Computed values

Formula  Space group  Case  Theory  Remark  Result
IrH(PF3)4 adsorbed on Al/Ir-terminated IrAl(110)  -  -  rev-vdW-DF2  this method missed its lab check  adsorption energy (negative if bound) -0.58 eV; formation energy (against Ir(s), HF(g), PH3(g) and H2(g)) -8.18 eV
loss of one H atom from adsorbed N<sub>2</sub>H<sub>4</sub> to the Mo(321) surface, leaving NH<sub>2</sub>NH* and H*  -  -  r2SCAN+rVV10//rev-vdW-DF2  the same calculation in rev-vdW-DF2 missed its lab check  activation barrier from the adsorbed reactant 0.65 eV; energy of the transition state relative to the gas-phase reactant -1.41 eV
clean NiSi(010) (Pnma setting, b the shortest axis)  -  surface Si atom (bonded to 4 Ni and Si, and to O of the adsorbate; 0.1 Å above the adsorbate-free surface's top heavy atom) beside intact adsorbed COS, coverage 0.89 per nm²  r2SCAN on r2SCAN+rVV10 geometries  the thin slab distorts; the surface is metastable, as it has a lower form  Bader charge of Si (ground state) 0.93 e; Bader charge of Si (with the core hole, counting its charge) 0.23 e
Ag2BiO3  Pnna  r2SCAN structure, axes a < b < c  HSE06  its Fermi surface is small, so slight doping could change this greatly  product ρλ of resistivity and mean free path (constant mean free path, along a) 416 ×10⁻¹⁶ Ω m²; product ρλ of resistivity and mean free path (constant mean free path, along b) 123 ×10⁻¹⁶ Ω m²; product ρλ of resistivity and mean free path (constant mean free path, along c) 425 ×10⁻¹⁶ Ω m²; product ρλ of resistivity and mean free path (constant mean free path, from the conductivity's mean over directions) 233 ×10⁻¹⁶ Ω m²
low-density amorphous InGaZnO<sub>4</sub> (5.53 g/cm³)  -  O atom (bonded to 1 In, 2 Ga and 1 Zn; 3.11 Å from the defect) at interstitial H (charge -1; as H on metal; nearest metals Zn at 1.7 Å, Zn at 1.9 Å, Zn at 2.1 Å, Ga at 2.7 Å and Zn at 2.7 Å)  r2SCAN  not checked against measurements; a learned potential made the glass; usually not the lowest form at this charge; without the cell's charged background, about 0.2 eV higher per unit of positive charge; with the core hole its sign may differ  initial-state O 1s binding-energy shift (relative to its element's mean in the defect-free film) -0.04 eV; initial-state O 1s binding-energy shift (relative to the same atom without the defect) -0.04 eV
amorphous oxide with a metal composition of In:Ga:Zn = 5:1:6  -  O atom (neighbours Zn at 1.92 Å (which has 4 O), Zn at 1.99 Å (4 O), Zn at 2.13 Å (5 O), In at 2.18 Å (6 O)), defect-free, quenched sample 2  r2SCAN ΔSCF  not checked against measurements; a learned potential made the glass  core-level O 1s binding-energy shift (relative to its element's mean in the defect-free film) 0.09 eV
interstitial B at the Σ11 (113)[1-10] symmetric tilt grain boundary in fluorite CoSi2  -  one solute atom per 0.94 nm²  RPBE  not checked against measurements  segregation energy from an interstitial site in bulk CoSi2 (negative if bound) (most stable site) -1.48 eV
amorphous Si2N2O with 1.7 NH2, 3.4 OH and 3.4 NH per nm²  -  -  r2SCAN+rVV10  one small patch, and a learned potential made the glass; the surface is metastable, as it has a lower form; a thin slab's edges, which may be those of its other face  valence band maximum relative to the vacuum level -5.58 eV